First-principles data

Crystal & Space group & System & Method & Result \\
\hline
Ag-Pd-Sn compound Ag2PdSn & P-6m2, hexagonal & - & r2SCAN meta-GGA & electronic DOS in a window of about ±0.2 eV centered on the Fermi energy 0.454 states/eV per atom; average Fermi velocity 7.460 10⁵ m/s \\
AsS2 & P21, monoclinic & Si at the S position (Si_S) (site 1 of 8), 1/16 substitution & HSE06+D3 & cell length a 7.128 Å; b-axis lattice constant 10.24 Å; cell parameter along the c axis 8.090 Å; ⟨dNN⟩ (dopant site, 2-fold coordination) 2.419 Å; relative change in volume per atom -0.802 % \\